First-principles data

Crystal	System	Theory	Remark	Result
baddeleyite-type HfO₂	Ca–H complex (Ca(Hf)–Hᵢ), charge -1, atom: Ca with 1 H at 2.17 Å and 7 O at 2.24 to 2.37 Å, part of the defect	r2SCAN ΔSCF	such values missed their lab check, which had only other elements	Ca 2p BE shift referenced to the calcium-on-hafnium defect with charge -2 0.41 eV; initial-state component of the Ca 2p XPS chemical shift, referenced to calcium substituting for hafnium in the -2 charge state 0.44 eV; core-hole screening contribution to the Ca 2p binding-energy shift with respect to substitutional Ca_Hf with charge -2 -0.03 eV
GaN (gallium nitride)	Ca–Sc complex (Ca(Ga)–Sc(Ga)), charge -1, atom: Ca with 4 N at 2.22 to 2.24 Å, part of the defect	r2SCAN ΔSCF	such values missed their lab check, which had only other elements	Ca 2p BE shift referenced to the calcium-on-gallium defect with charge -1 0.04 eV; initial-state component of the Ca 2p XPS chemical shift, referenced to calcium substituting for gallium in the -1 charge state 0.06 eV; core-hole screening contribution to the Ca 2p binding-energy shift with respect to substitutional Ca_Ga with charge -1 -0.02 eV